r2SCAN+rVV10 gives the reaction Se-Se + HBr → Se-Br + H-Se of one molecule with one Se-Se bond in amorphous GeSe2 (at one 2.34 Å bond picked for a low transition state and for a low product, with the attacked Se bonded to 1 Se and 1 Ge, and the leaving Se to 1 Se and 1 Ge at an angle of 101° to the bond, at the transition state) (remark: a learned potential made the glass; other bonds change too; the highest of 2 saddles) a partial-Hessian imaginary frequency (remaining host atoms fixed) of 726 cm-1, a d(Se_attacked–Se_leaving) of 2.93 angstrom, a distance of the molecule's bromine atom from the attacked selenium atom of 2.46 angstrom, a r(Br_mol···H_transferred) of 3.61 angstrom and an internuclear distance r from the migrating H to the leaving-group Se of 2.04 angstrom.
r2SCAN+rVV10 gives the reaction Ta-N + H2S → Ta-SH + H-N of one molecule with one Ta-N bond in Ta3N5 (amorphous) (at one 2.09 Å bond picked as typical, with the attacked Ta bonded to 5 N, and the leaving N to 4 Ta at angles of 97°, 99° and 148° to the bond, at the transition state) (remark: a learned potential made the glass; other bonds change too; the attacked bond doesn't fully break) a partial-Hessian imaginary frequency (remaining host atoms fixed) of 214 cm-1, a Ta···N separation of the attacked centre and the leaving atom of 2.22 angstrom, a distance of the molecule's sulfur atom from the attacked tantalum atom of 2.93 angstrom, a r(S_mol···H_transferred) of 1.85 angstrom and an internuclear distance r from the migrating H to the leaving-group N of 1.09 angstrom.
r2SCAN+rVV10 predicts that the reaction Si-O + HCl → Si-Cl + H-O of one molecule with one Si-O bond in standard-density a-SiO2 network prepared by the bond-switch technique (at one 1.62 Å bond picked as typical, with the attacked Si bonded to 4 O, and the leaving O to 2 Si at an angle of 156° to the bond, at the transition state) (remark: the glass is a bond-switching model; the attacked bond doesn't fully break) has a partial-Hessian imaginary frequency (remaining host atoms fixed) of 384 cm-1, a Si···O separation of the attacked centre and the leaving atom of 1.84 angstrom, a distance of the molecule's chlorine atom from the attacked silicon atom of 2.34 angstrom, a r(Cl_mol···H_transferred) of 2.76 angstrom and an internuclear distance r from the migrating H to the leaving-group O of 0.98 angstrom.